{"formula": "chalcopyrite GaCuTe₂(110) surface", "sg": "I4̄2d", "case": "film thickness 4.2 Å", "xc": "DFT-LDA", "remark": "doubtful: it includes the strain energy of another functional's geometry", "specific surface energy [J m⁻²]": 0.51}
{"formula": "ordered Mg₀.₇₅Zn₀.₂₅O", "sg": "Imm2", "case": "neutral magnesium-on-zinc antisite, relative to the pure elements, supercell of 32 atoms", "xc": "DFT (r2SCAN)", "formation enthalpy [eV]": -2.65}
{"formula": "barium vanadium fluoride BaVF₆", "sg": "R3̄", "case": "(112̄0)-oriented surface, film thickness 3.7 Å", "xc": "r2SCAN+SOC", "net spin moment [Bohr magnetons per atom]": 0.12}
{"formula": "intermetallic WMnFeAl", "sg": "F4̄3m", "xc": "hybrid DFT (HSE06)", "remark": "doubtful: it includes the strain energy of another functional's geometry", "formation energy [eV per atom]": 0.35}